First-principles data

- Mo(CO)6 adsorbed on the α-quartz SiO2 (0001) surface (9.7 geminal silanols nm⁻²), non-dissociative adsorption, θ = 0.70 nm⁻²: RPA+rSE@PBEsol//r2SCAN+rVV10 (remark: not checked against measurements) binding energy to the surface (negative if bound) -0.54 eV